First-principles data

Bi on La's site in hexagonal La2O3 (P-3m1) (in its lowest form at each charge) was studied in r2SCAN (remark: not checked against measurements), where its relaxation volume (charge +2, Fermi level at the valence band top) equals 5.1 Å³, its relaxation volume (charge +2, Fermi level at the conduction band bottom) equals 5.7 Å³, its slope of the formation energy with tensile biaxial strain in the (001) plane (charge +2, Fermi level at the valence band top) equals 158 meV/%, its slope of the formation energy with tensile strain under uniaxial stress along [100] (charge +2, Fermi level at the valence band top, minimum over orientations) equals 30 meV/% and its slope of the formation energy with tensile strain under uniaxial stress along [100] (charge +2, Fermi level at the valence band top, maximum over orientations) equals 30 meV/%.
Within TASK on r2SCAN+rVV10 geometries, ferroelectric orthorhombic (Pca2_1) Hf$_{0.5}$Zr$_{0.5}$O$_2$(111) sandwiched between short-circuited Ir(111) electrodes (6 cation planes thick, ordered alloy, fcc Ir strained to fit the film, abrupt single-domain model, polarization counted from cubic fluorite) (remark: the same calculation in r2SCAN+rVV10 missed its lab check; includes any change in the interface's bonding) is found to have a change in the electron barrier on polarization switching (pointing away from the electrode minus toward it) of -0.14 eV.